Simulation summary

monoclinic Ge1 Mg2 O6 Sn3 [Cm] by DFT-r2SCAN => ΔHf -1.72 eV atom⁻¹